{"formula": "Bi2Se3 (0001)/ZnAl2S4 (111) heterointerface", "xc": "r2SCAN+rVV10 with HSE06 band edges", "valence offset (film less substrate) [eV]": -0.36}
{"formula": "P63/mmc Al5C3N(0001) on F-43m InAs(111)A", "xc": "r2SCAN+rVV10 with HSE06 band edges", "valence offset (film less substrate) [eV]": -0.76, "conduction offset (film less substrate) [eV]": 1.25}